compound & space group & method & D(E) averaged from about 0.4 eV below to about 0.4 eV above E$_{F}$ [states/eV per atom] \\
\hline
Sc$_{4}$SiPS$_{2}$ & F222, no. 22 & optB88-vdW & 0.265 \\